Simulation summary

HSE06 on r²SCAN+rVV10 geometries gives an unsupported (001) nanosheet comprising 6 cationic layers of t-Hf0.5Zr0.5O2 (P42/nmc) (alternating Hf/Zr planes, NH replacing O at a coverage of 1 per 26 Å² per side, indexed to a 3.6 × 3.6 × 5.2 Å cell) (remark: not checked against measurements; it may have no barrier to the lower form; sensitive to the arrangement of H; only metastable) an absolute vacuum-level difference between the two surfaces of 0.00 eV.